Calculated properties

trigonal PtCu5 [P-3m1] by EAM (force field) -> elastic constant C44 37.61 GPa, νH 0.364, speed of sound (longitudinal, polycrystalline) 4.069 km s⁻¹, transverse acoustic velocity vT in polycrystalline form 1.883 km s⁻¹, Debye temperature from elastic constants 274.5 K